First-principles data

- isolated Al⁰–Br⁰ atom pair, lowest state found, E(AB) − E(A) − E(B): scalar-relativistic CCSD(T) (remark: not checked against measurements) interatomic potential energy U(r) at r = 1.1 Å 56.83 eV, interatomic potential energy U(r) at r = 1.2 Å 37.95 eV, interatomic potential energy U(r) at r = 1.3 Å 24.40 eV, interatomic potential energy U(r) at r = 1.4 Å 14.75 eV, interatomic potential energy U(r) at r = 1.5 Å 8.015 eV, interatomic potential energy U(r) at r = 1.6 Å 3.409 eV